First-principles data

Compound	Space group	System	Theory	Remark	Result
beta-Ga2O3	C2/m	Li on Ga's site next to interstitial H, charge -1, at a 4-fold site of Ga, Cs symmetry	PBEsol at r2SCAN's lattice	-	hydrogen–oxygen bond distance in the defect center 0.984 Å; H···O distance from the defect H atom to the nearest acceptor it points toward 2.206 Å; average Li–O bond length over 2 bonds to the defect Li 1.809 Å
one Sb atom in Ti(0001) (substitutional site, top surface layer)	-	-	BEEF-vdW on rescaled rev-vdW-DF2 geometries	the same calculation in rev-vdW-DF2 missed its lab check on pure metals; magnetic, but relaxed without spin	ΔE for host + SbH3(g) → host with Sb in place of one Ti + 3/2 H2(g) + Ti(s) -4.15 eV